Computed values

Q: What does HSE06 give for Ni₂Pd₂SbAs (P4mm)?
A: The average DOS within approximately ±0.2 eV of the Fermi level is 0.539 states/eV per atom.

Q: What does mBEEF give for Ru₂PtPdNi₄ (Pmm2) (+2% biaxial strain parallel to (010))?
A: The average DOS within approximately ±0.2 eV of the Fermi level is 1.625 states/eV per atom.

Q: What does MS2 give for Y2C electride (R-3m) (+3.38% shear strain between [11-20] and [0001])?
A: The average DOS within approximately ±0.2 eV of the Fermi level is 0.781 states/eV per atom and the mean Fermi velocity ⟨v_F⟩ is 2.032 10⁵ m/s.

Q: What does HSE06 give for Ir2Si (P-62m)?
A: The average DOS within approximately ±0.2 eV of the Fermi level is 0.583 states/eV per atom.

Task: estimate the mBEEF result for C15 ZrZn2 (Fd-3m).
Answer: average DOS within approximately ±0.2 eV of the Fermi level 1.253 states/eV per atom

Task: estimate the LDA result for CoNiInSb (Pmma).
Answer: average DOS within approximately ±0.2 eV of the Fermi level 0.810 states/eV per atom, spin polarisation near the Fermi level -29.52 % and largest atomic spin magnetic moment 0.258 Bohr magnetons

Q: What does r²SCAN+rVV10 give for Nb₂Mn₃Mo (R3̄m) (remark: doubtful)?
A: The average DOS within approximately ±0.2 eV of the Fermi level is 0.704 states/eV per atom, the spin polarisation near the Fermi level is 32.66 % and the largest atomic spin magnetic moment is 2.229 Bohr magnetons.

Q: What does r2SCAN give for Mn₅Ta (P6̄2m)?
A: The average DOS within approximately ±0.2 eV of the Fermi level is 0.555 states/eV per atom, the spin polarisation near the Fermi level is 10.29 % and the largest atomic spin magnetic moment is 3.776 Bohr magnetons.

Q: What does PBEsol give for Sr₂ZnGeN (P2₁/m)?
A: The average DOS within approximately ±0.2 eV of the Fermi level is 0.519 states/eV per atom, the VRH shear modulus G is 27.15 GPa, the Hill-averaged Young's modulus is 69.21 GPa, the ν_H is 0.274, the polycrystalline longitudinal sound velocity is 4.262 km/s and the polycrystalline transverse sound velocity is 2.377 km/s.

Q: What does PBEsol+SOC give for ZrRuCoAl (F-43m)?
A: The average DOS within approximately ±0.2 eV of the Fermi level is 0.164 states/eV per atom.

Q: What does PBEsol give for RhPtAgAl (F4̄3m) (at 15 GPa)?
A: The average DOS within approximately ±0.2 eV of the Fermi level is 0.587 states/eV per atom and the mean Fermi velocity ⟨v_F⟩ is 4.362 10⁵ m/s.

Q: What does HISS+SOC give for AuIn2 (Fm-3m) (+3% biaxial strain in the (110) plane, other dimensions held)?
A: The average DOS within approximately ±0.2 eV of the Fermi level is 0.306 states/eV per atom, the mean Fermi velocity ⟨v_F⟩ is 13.14 10⁵ m/s and the average in-plane stress (tensile positive) is 3.693 GPa.

Task: estimate the r2SCAN result for Ni₃Sb (P6₃/mmc) (at 5 GPa).
Answer: average DOS within approximately ±0.2 eV of the Fermi level 0.716 states/eV per atom

Q: What does r2SCAN give for PtCo₄Pd (P3m1)?
A: The average DOS within approximately ±0.2 eV of the Fermi level is 0.721 states/eV per atom, the spin polarisation near the Fermi level is -59.85 % and the largest atomic spin magnetic moment is 2.006 Bohr magnetons.

Task: estimate the AM05 result for ScPtCuTl (F-43m).
Answer: average DOS within approximately ±0.2 eV of the Fermi level 0.513 states/eV per atom and mean Fermi velocity ⟨v_F⟩ 5.741 10⁵ m/s

Task: estimate the LDA result for Zn₂InP₂ (I4/mmm).
Answer: average DOS within approximately ±0.2 eV of the Fermi level 0.371 states/eV per atom